DFT results

1. AuAg (space group P6̄m2, no. 187), (112̄0) surface, 5.7 Å thick: PBEsol calculated Eg 0.0 eV
2. MoCr₂ (space group P6₃/mmc, no. 194), (101̄0) surface, 12.4 Å thick: HSE06 calculated Eg 0.0 eV